Relaxed structures from a DFT study of interstitial C near the interface of nitrided SiO2 on the polar faces of 4H-SiC

They can include metastable forms and reference structures, such as a clean host or a free molecule. Learned potentials proposed many of the starting structures, and made any amorphous part.

A periodic cell (C167H6N26O124Si244, net moment 2 μB), relaxed in HSE06:
567
Lattice="10.6704 11.089 0 -11.524 11.089 0 -0.4669 -0.38 26.8402" pbc="T T T"
C -3.525 11.774 0.52
C 7.57 11.781 0.56
C 3.307 7.273 0.701
C 0.226 7.914 0.676
C -9.488 13.137 0.73
C 1.615 13.136 0.717
C 2.869 18.373 0.707
C -0.213 19.025 0.701
C -0.962 2.929 0.819
C -4.753 6.509 0.765
N -0.498 10.915 0.823
C -1.38 14.014 0.783
C -5.176 17.595 0.767
C 1.227 5.04 0.88
N -2.71 8.774 0.902
N 8.385 8.779 0.911
N -5.685 9.557 0.893
N 5.424 9.551 0.89
N 2.482 10.223 0.945
N -6.518 12.452 0.931
N 4.59 12.455 0.946
C 0.794 16.138 0.884
N -0.972 22.05 0.924
N -1.842 5.811 1.028
N -8.639 10.238 0.97
N -4.423 14.689 0.972
N 6.674 14.689 0.993
N -7.319 15.359 0.998
N 3.773 15.364 0.995
N -2.265 16.91 1.014
Si -1.738 12.168 1.221
Si -6.064 7.846 1.305
Si 5.041 7.842 1.306
Si 2.012 8.528 1.339
Si -1.022 9.257 1.279
Si -3.983 9.997 1.262
Si 7.116 9.999 1.275
Si 1.179 11.382 1.341
Si 9.31 12.214 1.329
Si -4.843 12.98 1.335
Si -1.469 20.368 1.319
Si 0.772 3.317 1.442
Si 2.956 5.502 1.441
Si -3.043 7.066 1.419
Si -6.951 10.749 1.387
Si 4.159 10.742 1.379
Si -9.94 11.403 1.381
Si 6.263 12.983 1.369
Si -7.759 13.665 1.383
Si 3.341 13.667 1.378
Si 0.344 14.407 1.432
Si -2.739 15.222 1.419
Si 2.524 16.597 1.442
Si -3.468 18.159 1.42
Si 1.572 19.629 1.354
Si -2.317 4.127 1.451
Si -0.149 6.229 1.477
Si -5.672 15.855 1.457
Si 5.421 15.859 1.453
Si -0.581 17.329 1.489
C -1.756 12.136 3.07
C -6.1 7.768 3.216
C 5.004 7.764 3.216
C 2.01 8.478 3.233
C -0.943 9.205 3.193
C -3.957 10.024 3.196
C 7.139 10.025 3.2
C 1.181 11.439 3.234
C 9.261 12.216 3.23
C -4.805 12.938 3.223
C 1.569 19.578 3.249
C -1.392 20.32 3.229
C 0.749 3.321 3.306
C -2.264 4.081 3.315
C 2.89 5.552 3.308
C -0.109 6.267 3.325
C -3.113 7.049 3.291
C -6.943 10.731 3.274
C 4.16 10.72 3.261
C -9.941 11.46 3.269
C 6.289 12.94 3.257
C -7.805 13.67 3.274
C 3.29 13.671 3.271
C 0.319 14.408 3.303
C -2.69 15.16 3.286
C -5.661 15.909 3.325
C 5.431 15.913 3.316
C 2.457 16.646 3.309
C -0.548 17.361 3.341
C -3.539 18.137 3.292
Si -3.029 13.351 3.664
Si -2.227 10.452 3.815
Si 0.303 1.596 3.899
Si 2.453 3.82 3.925
Si -0.547 4.547 3.932
Si -3.54 5.323 3.932
Si 4.587 6.057 3.92
Si 1.598 6.773 3.915
Si -1.395 7.517 3.904
Si -4.393 8.295 3.87
Si 6.706 8.297 3.873
Si -7.382 9.003 3.878
Si 3.721 8.996 3.873
Si 0.741 9.717 3.867
Si 8.844 10.482 3.861
Si -5.228 11.239 3.894
Si 5.86 11.225 3.89
Si 2.878 11.943 3.892
Si -8.233 11.953 3.908
Si -0.098 12.659 3.855
Si 7.983 13.436 3.903
Si -6.091 14.172 3.916
Si 5.002 14.174 3.908
Si 2.027 14.909 3.92
Si -0.991 15.626 3.938
Si -3.963 16.408 3.94
Si 4.157 17.148 3.917
Si 1.163 17.867 3.922
Si -1.833 18.621 3.92
Si 0.299 20.821 3.889
C -2.722 13.042 5.388
C -2.211 10.364 5.733
C 0.295 1.601 5.79
C 2.401 3.843 5.807
C -0.562 4.555 5.809
C -3.549 5.325 5.81
C 4.561 6.08 5.805
C 1.584 6.783 5.804
C -1.399 7.492 5.79
C -4.404 8.29 5.775
C 6.682 8.327 5.78
C -7.387 9.007 5.785
C 3.715 9.005 5.779
C 0.748 9.713 5.769
C 8.839 10.483 5.766
C 5.858 11.239 5.789
C -5.242 11.261 5.805
C -8.245 11.962 5.802
C 2.903 11.951 5.785
C -0.019 12.649 5.758
C 7.982 13.44 5.793
C -6.214 14.223 5.803
C 5.002 14.188 5.794
C 2.011 14.921 5.802
C -1.009 15.651 5.825
C -4.015 16.534 5.819
C 4.148 17.155 5.802
C 1.157 17.878 5.81
C -1.839 18.636 5.807
C 0.3 20.823 5.785
C -3.536 13.858 6.109
Si 0.711 3.331 6.417
Si -2.275 4.084 6.41
Si 2.864 5.563 6.422
Si -0.125 6.279 6.412
Si -3.119 7.048 6.417
Si -6.103 7.786 6.422
Si 4.992 7.794 6.424
Si 2.019 8.5 6.423
Si -0.947 9.188 6.406
Si -3.952 10.007 6.403
Si 7.129 10.022 6.415
Si -6.962 10.731 6.424
Si 4.162 10.725 6.415
Si 1.22 11.427 6.393
Si -9.95 11.454 6.409
Si -1.65 12.012 6.367
Si 9.259 12.2 6.402
Si 6.276 12.957 6.421
Si -7.87 13.702 6.426
Si 3.3 13.687 6.409
Si 0.299 14.405 6.405
Si -5.701 15.939 6.431
Si 5.419 15.916 6.424
Si 2.445 16.649 6.419
Si -0.558 17.399 6.421
Si -3.564 18.213 6.434
Si 1.58 19.602 6.431
Si -1.404 20.353 6.422
Si -5.037 12.992 6.536
Si -2.742 15.398 6.527
C -1.841 12.197 8.232
C -1.414 1.109 8.281
C 0.723 3.338 8.299
C -2.279 4.093 8.282
C -5.256 4.826 8.312
C 2.872 5.564 8.301
C -0.136 6.306 8.289
C -3.119 7.048 8.309
C -6.108 7.782 8.312
C 4.99 7.784 8.316
C -9.095 8.514 8.327
C 2.007 8.508 8.322
C -0.973 9.252 8.301
C -3.971 9.999 8.296
C 7.124 10.008 8.309
C -6.969 10.73 8.323
C 4.141 10.728 8.312
C 1.164 11.447 8.274
C -9.948 11.455 8.29
C 6.274 12.959 8.31
C -7.816 13.695 8.308
C 3.302 13.694 8.288
C 0.303 14.425 8.285
C -5.687 15.92 8.321
C 2.446 16.653 8.296
C -0.564 17.41 8.299
C -3.547 18.161 8.331
C -1.408 20.357 8.316
C -4.881 12.953 8.392
C -2.7 15.246 8.366
Si -1.44 13.94 8.848
Si -1.015 2.842 8.87
Si -3.974 3.599 8.937
Si 1.158 5.096 8.894
Si -1.834 5.807 8.931
Si -4.829 6.551 8.942
Si -2.685 8.775 8.932
Si -5.682 9.5 8.946
Si -11.647 10.989 8.943
Si -0.542 10.981 8.926
Si -3.552 11.724 8.919
Si 7.553 11.728 8.939
Si 4.566 12.458 8.937
Si -9.508 13.17 8.9
Si 1.605 13.166 8.88
Si 3.712 15.418 8.946
Si 0.731 16.189 8.889
Si 4.133 4.329 8.959
Si 6.269 6.558 8.954
Si -7.813 7.281 8.958
Si 3.287 7.279 8.96
Si 0.294 8.017 8.952
Si 8.408 8.791 8.954
Si 5.419 9.5 8.951
Si -8.676 10.236 8.963
Si 2.433 10.232 8.955
Si -6.572 12.452 8.991
Si -4.409 14.7 8.966
Si -2.254 16.941 8.986
Si -0.136 19.12 8.96
C -1.021 2.841 10.718
C 1.612 13.159 10.74
C -1.449 13.926 10.701
C 0.731 16.202 10.749
C -3.966 3.604 10.829
C 1.16 5.111 10.754
C -1.831 5.806 10.831
C -4.827 6.55 10.836
C -2.688 8.785 10.825
C 8.409 8.792 10.845
C -5.69 9.491 10.846
C -11.64 10.999 10.847
C -0.541 10.997 10.828
C -3.541 11.73 10.82
C 7.555 11.731 10.834
C 4.559 12.459 10.831
C -9.49 13.159 10.759
C -5.253 17.641 10.85
C -7.823 7.274 10.863
C 3.276 7.273 10.866
C 0.276 8.02 10.858
C 5.41 9.489 10.85
C -8.683 10.232 10.873
C 2.42 10.231 10.863
C -6.557 12.457 10.869
C -4.397 14.697 10.851
C -7.384 15.421 10.867
C 3.714 15.421 10.854
C -2.254 16.914 10.87
C -0.152 19.114 10.867
Si 0.722 3.34 11.148
Si 0.296 14.426 11.134
Si -1.396 1.151 11.44
Si -2.239 4.07 11.436
Si -3.112 7.054 11.429
Si -3.983 10.007 11.446
Si -1.822 12.238 11.427
Si -4.835 12.967 11.443
Si 6.265 12.97 11.439
Si -2.663 15.162 11.44
Si -5.239 4.828 11.475
Si 2.837 5.545 11.496
Si -0.127 6.28 11.488
Si -6.117 7.756 11.491
Si 4.98 7.757 11.499
Si -9.117 8.499 11.491
Si 1.98 8.499 11.485
Si -0.985 9.285 11.467
Si 7.112 10.01 11.46
Si -6.969 10.726 11.475
Si 4.134 10.731 11.46
Si -9.943 11.488 11.512
Si 1.158 11.488 11.495
Si -7.836 13.697 11.481
Si 3.271 13.694 11.456
Si -5.668 15.92 11.492
Si 2.411 16.633 11.488
Si -0.547 17.376 11.503
Si -3.542 18.153 11.454
Si -1.411 20.378 11.484
C 0.726 3.335 12.871
C 0.298 14.423 12.858
C -1.378 1.179 13.337
C -3.104 7.066 13.292
C -3.995 10.017 13.331
C 7.101 10.018 13.343
C 4.129 10.719 13.348
C -1.803 12.266 13.324
C -4.847 12.978 13.311
C 6.248 12.981 13.306
C -3.535 18.159 13.314
C -2.202 4.057 13.353
C -5.198 4.838 13.389
C 2.816 5.509 13.432
C -0.136 6.258 13.44
C -6.135 7.726 13.411
C 4.96 7.728 13.42
C -9.135 8.488 13.376
C 1.959 8.491 13.368
C -0.992 9.319 13.374
C -6.969 10.713 13.361
C -7.848 13.711 13.385
C 3.253 13.707 13.363
C -2.625 15.144 13.356
C -5.625 15.928 13.403
C 2.391 16.595 13.425
C -1.418 20.409 13.392
C -9.94 11.512 13.499
C 1.157 11.512 13.481
C -0.558 17.347 13.45
Si 0.349 1.848 13.894
Si -2.7 2.366 13.921
Si 2.199 3.744 13.891
Si -0.383 4.389 13.895
Si -3.439 5.34 13.916
Si -1.427 7.591 13.948
Si -7.419 8.984 13.931
Si 3.674 8.99 13.926
Si -2.301 10.561 13.933
Si 8.795 10.563 13.947
Si -5.276 11.256 13.944
Si 5.82 11.259 13.942
Si -0.076 12.934 13.881
Si -3.123 13.451 13.92
Si 1.776 14.828 13.874
Si -0.805 15.475 13.893
Si -3.863 16.427 13.927
Si -4.403 8.271 13.96
Si 6.689 8.275 13.977
Si -8.197 11.984 14.012
Si 2.899 11.985 13.997
Si -6.109 14.223 13.995
Si 4.985 14.224 13.983
Si -1.852 18.679 13.962
Si -6.551 5.966 14.051
Si 4.543 5.968 14.062
Si 1.558 6.741 14.081
Si -10.384 9.747 14.072
Si 0.709 9.751 14.058
Si 1.136 17.825 14.087
C 0.721 3.308 15.184
C 0.302 14.389 15.171
H -4.388 8.27 15.44
O -3.142 5.466 15.527
H 6.699 8.277 15.457
O 3.473 8.954 15.547
O -3.559 16.546 15.538
O -2.72 2.201 15.56
O -7.612 8.938 15.553
O -2.552 10.743 15.566
O 8.539 10.75 15.579
O -7.886 12.065 15.634
O 3.204 12.069 15.62
O -3.136 13.281 15.558
O 4.542 5.678 15.701
N -1.598 7.789 15.659
N -5.227 11.507 15.685
N 5.863 11.512 15.683
N 4.936 14.201 15.744
O 4.119 16.769 15.691
N -2.017 18.871 15.675
N 0.724 9.44 15.803
N -6.15 14.199 15.755
N 0.31 20.518 15.815
N 1.624 6.811 15.858
N 1.206 17.887 15.864
Si -3.605 11.847 16.182
Si 7.483 11.856 16.186
H 0.702 3.281 16.271
Si -8.968 8.439 16.288
Si 2.117 8.455 16.282
Si -6.468 12.561 16.292
Si 4.619 12.565 16.283
H 0.289 14.359 16.259
Si -2.111 6.333 16.421
Si -2.526 17.411 16.431
O -0.741 5.459 16.691
Si -0.628 8.788 16.687
Si -6.511 15.589 16.737
Si 4.583 15.59 16.728
O -1.156 16.537 16.696
Si -1.041 19.867 16.699
Si 0.604 6.273 17.172
Si 0.188 17.351 17.18
O -4.969 5.176 17.7
O -2.877 6.78 17.742
O 0.021 7.698 17.714
O -5.397 16.269 17.711
O -0.396 18.775 17.724
O -8.514 8.436 17.816
O 2.566 8.463 17.81
O -1.329 9.706 17.818
O -3.61 11.952 17.76
O 7.477 11.969 17.765
O -7.598 15.024 17.842
O 3.5 15.028 17.839
O -3.287 17.851 17.756
O -1.735 20.792 17.827
O -6.619 12.611 17.907
O 4.47 12.614 17.898
Si -4.215 6.343 18.518
Si -4.637 17.437 18.524
O 1.154 5.67 18.596
O 0.732 16.751 18.609
O -5.137 7.662 18.701
O 5.979 7.678 18.688
O 0.279 0.669 18.836
O -0.124 11.741 18.809
Si -7.526 13.679 18.754
Si 3.574 13.683 18.753
O -9.007 13.079 18.961
O 2.093 13.087 18.97
Si -1.073 10.483 19.206
Si 10.016 10.483 19.218
O -5.048 10.323 19.314
O 6.026 10.342 19.31
Si -3.895 11.467 19.262
Si 7.193 11.472 19.264
Si -8.632 8.861 19.352
Si 2.469 8.864 19.354
O -9.032 10.425 19.375
O 2.093 10.434 19.409
Si -9.802 11.836 19.571
Si 1.303 11.838 19.573
Si -5.561 8.831 19.739
Si 5.541 8.839 19.73
O 8.57 10.836 19.767
O -2.505 10.865 19.775
O -3.643 5.794 19.917
O -4.079 16.9 19.934
Si 0.688 6.379 20.02
O -7.151 8.785 19.976
O 3.952 8.761 19.968
Si 0.259 17.469 20.027
O -0.947 6.206 20.122
O 1.433 7.84 20.08
O -4.121 12.812 20.122
O 6.992 12.813 20.137
O -1.377 17.294 20.124
O 1.003 18.931 20.084
O -6.906 13.886 20.222
O 4.205 13.88 20.218
O -0.369 9.826 20.548
O -0.806 20.922 20.566
Si -2.284 5.506 20.746
Si -2.713 16.593 20.748
O -2.599 14.964 20.838
O -2.162 3.879 20.86
O -4.892 8.445 21.149
O 6.222 8.463 21.136
O -10.099 11.965 21.171
O 0.976 11.975 21.166
Si -3.175 2.7 21.336
Si -3.606 13.784 21.32
O 1.204 5.663 21.383
O 0.77 16.762 21.397
Si -6.391 13.692 21.737
Si 4.709 13.702 21.739
Si -10.884 10.693 21.831
Si 0.212 10.686 21.82
O -4.972 14.459 21.888
O 6.126 14.473 21.889
O -3.485 10.402 22.139
O -6.084 12.15 22.147
O -2.529 6.119 22.211
O 7.634 10.403 22.159
O 5.026 12.168 22.171
O -2.945 17.181 22.225
O -2.458 1.828 22.5
Si -4.484 9.196 22.501
Si 6.626 9.2 22.496
O -2.873 12.909 22.471
O 3.57 14.214 22.747
O -0.561 0.072 22.778
O -9.836 9.923 22.799
O 1.271 9.928 22.784
O -0.998 11.127 22.768
O -7.518 14.191 22.763
Si 1.302 5.764 22.988
Si -2.554 11.405 22.98
Si 8.55 11.416 23.005
Si 0.876 16.873 23
O -5.76 9.813 23.264
O 5.348 9.816 23.257
O -3.748 8.149 23.438
O 7.347 8.136 23.424
O 1.853 4.353 23.514
Si -3.355 6.598 23.49
O 2.34 6.904 23.457
Si -6.235 11.325 23.53
Si 4.874 11.325 23.543
O 1.419 15.459 23.529
Si -3.781 17.677 23.492
O 1.928 18.005 23.459
O -4.686 5.7 23.687
O -0.088 6.083 23.733
O -5.109 16.775 23.692
O -0.505 17.214 23.753
O -7.793 11.302 23.868
O 3.314 11.297 23.87
Si 3.197 3.652 24.035
Si 2.769 14.753 24.029
Si 2.046 10.357 24.147
Si -9.056 10.358 24.157
O -2.913 11.092 24.543
O 8.196 11.095 24.569
O -6.503 7.316 24.692
O 4.592 7.307 24.668
O 4.202 4.676 24.778
Si -5.796 5.863 24.837
Si 5.299 5.856 24.835
O -2.438 6.53 24.798
Si -8.097 7.524 24.799
Si 2.998 7.516 24.789
O 5.723 11.949 24.793
O -5.381 11.971 24.766
O 3.778 15.773 24.775
O -2.87 17.629 24.806
O 2.566 9.047 24.911
O -8.528 9.055 24.925
Si -0.958 6.03 25.095
O -10.001 11.223 25.132
O 1.102 11.226 25.119
O -8.874 13.628 25.074
O 2.234 13.629 25.061
Si -1.387 17.14 25.108
O -0.042 2.157 25.233
O -0.457 13.255 25.206
O -3.231 13.443 25.339
O -2.813 2.352 25.368
O -1.116 4.457 25.483
Si -3.919 11.95 25.493
Si 7.184 11.943 25.524
O -1.535 15.558 25.466
Si 1.436 1.65 25.694
Si 1.016 12.744 25.677
Si -1.354 2.899 25.843
Si -1.772 13.998 25.813
O 2.565 6.709 26.136
O -0.267 7.109 26.125
O 2.124 17.807 26.142
O -0.715 18.223 26.148
O -4.985 5.869 26.226
O -5.418 16.96 26.226
H 0.799 4.664 26.631
H 0.363 15.77 26.635
